{"compound": "(100) tetragonal ordered ZnSn0.5Si0.5As2 surface", "space_group": "#121", "system": "11.4 Å thick", "method": "HISS", "E_vac − E_VBM [eV]": 5.86}
{"compound": "trigonal Nb3SBr7", "space_group": "#156", "system": "2D form, 2 monolayers", "method": "LDA", "remark": "doubtful", "E_vac − E_VBM [eV]": 6.12}
{"compound": "(11-20) trigonal SrCa2Te3 surface", "space_group": "#164", "system": "13.6 Å thick", "method": "PBEsol", "E_vac − E_VBM [eV]": 4.28}
{"compound": "rhombohedral CaTlSCl", "space_group": "#160", "system": "2D form, 3 monolayers", "method": "LDA", "remark": "doubtful", "E_vac − E_VBM [eV]": 7.08}
{"compound": "ZrSnSe4", "system": "2D form", "method": "HSE12s", "E_vac − E_VBM [eV]": 6.73}
{"compound": "AlB2As3", "space_group": "I-4m2", "system": "(100) surface, 3.5 Å film", "method": "r2SCAN", "E_vac − E_VBM [eV]": 4.82}
{"compound": "(010) monoclinic MgCu2SiSe3Te surface", "space_group": "#8", "system": "8.2 Å thick", "method": "HSE06", "E_vac − E_VBM [eV]": 6.15}
{"compound": "SnPtO4", "system": "2D form", "method": "HSE06", "E_vac − E_VBM [eV]": 8.52}
{"compound": "(10-10) rhombohedral Pb3SnS4 surface", "space_group": "#166", "system": "6.0 Å thick", "method": "TM", "E_vac − E_VBM [eV]": 4.27}
{"compound": "monoclinic InSe2", "space_group": "#12", "system": "2D form, 2 monolayers", "method": "SCAN", "E_vac − E_VBM [eV]": 5.82}
{"compound": "(110) tetragonal In2GeTe surface", "space_group": "#122", "system": "9.0 Å thick", "method": "r²SCAN+D3(BJ)-ATM+SOC", "E_vac − E_VBM [eV]": 4.78}
{"compound": "(010) monoclinic Sr2N2Cl surface", "space_group": "#15", "system": "8.1 Å thick", "method": "r2SCAN", "E_vac − E_VBM [eV]": 1.75}
{"compound": "(110) tetragonal Na4InBr5 surface", "space_group": "#87", "system": "13.5 Å thick", "method": "HISS+SOC", "E_vac − E_VBM [eV]": 5.09}
{"compound": "(311) α-lithium oxide surface", "system": "5.5 Å thick", "method": "r2SCAN", "E_vac − E_VBM [eV]": 3.78}
{"compound": "(10-10) rhombohedral tellurium trioxide surface", "space_group": "#167", "system": "4.3 Å thick", "method": "HSE06", "remark": "doubtful: the cells may differ in a second way, such as a distortion that only some of them made, so their differences needn't come from the stated change", "E_vac − E_VBM [eV]": 10.24}
{"compound": "monoclinic ordered W0.25Mo0.75SeTe", "space_group": "#8", "system": "2D form, 1-layer", "method": "HSE06+D3", "remark": "doubtful", "E_vac − E_VBM [eV]": 5.85}